formula  case  method  remark  shortest interfacial Zr-N bond, adsorbate Zr to substrate N [Å]  shortest H-bond distance r(H···Cl), surface N-H donor [Å]  largest change in Zr-Cl bond length on adsorption [Å]
ZrCl4 adsorbed on θ-TaN(0001), with a full layer of NH in the places of the next N  coverage 1.12 per nm², intact  r2SCAN+rVV10  an idealized termination  2.30  2.27  0.169